Computed values

Ge2N2O (Imm2), -0.8% biaxial strain in the (001) plane | r2SCAN | longest Ge–neighbour distance in the first coordination sphere: 1.844 Å | strain perpendicular to the (001) plane: 0.613 %
HfGeO4 (Cmmm), +3% biaxial strain in the (001) plane | PBEsol | elastic strain energy: 21.93 meV per atom | average in-plane stress (tensile positive): 10.43 GPa
CuSiP2 (I-42d) | HSE03 | V/N: 18 Å³/atom
CrRe3Fe2Al2 (Fmmm) | PBEsol | elastic-constant Debye temperature TD: 434.9 K
As2Se3 (C2/m), +3% uniaxial strain along [100] | PET-OMat-S+D3(BJ) (machine-learned potential) | lowest zone-center optical phonon frequency (negative if imaginary): 52.66 cm⁻¹
GaAs, +1.5% shear strain between [110] and [001] | PBEsol | elastic strain energy: 0.883 meV per atom | tangential stress: 0.821 GPa
TaNb5S6 (P-31m), +1% biaxial strain in the (0001) plane | LDA | density of states within about 0.4 eV of the Fermi energy: 0.596 states/eV per atom | elastic strain energy: 2.816 meV per atom | average in-plane stress (tensile positive): 3.132 GPa
FrScSe2 (P63/mmc) | HSE06 | V/N: 30 Å³/atom